DFT results

Q: What does r2SCAN meta-GGA give for Zn3SiO5 (space group P21)?
A: The shear modulus is 38 GPa and the Young's modulus is 101 GPa.

Q: What does r²SCAN+rVV10 give for MgTe (space group No. 166)?
A: The shear modulus is 27 GPa and the Young's modulus is 69 GPa.

Task: estimate the r2SCAN meta-GGA result for AgB3O5 (space group Pna21).
Answer: shear modulus 38 GPa and Young's modulus 93 GPa

Task: estimate the r²SCAN+rVV10 result for Sb2SeS2 (space group No. 62).
Answer: shear modulus 15 GPa and Young's modulus 37 GPa